1. wurtzite AlN (space group P63mc), vanadium (V, which isn't a vacancy) on Al's site, charge +1, spin 1/2, about Cs symmetry, nucleus: N with 1 V at 1.91 Å and 3 Al at 1.92 to 1.93 Å, 1.91 Å from the atom with the most spin, mean of 3 alike: r2SCAN on HSE06 geometries (remark: sensitive to the k-mesh; in a test radical the isotropic part was over 25% off the all-electron value) a_iso(¹⁴N) -2.56 MHz, axial part b of the ¹⁴N hyperfine interaction (A∥ = a_iso + 2b) 1.59 MHz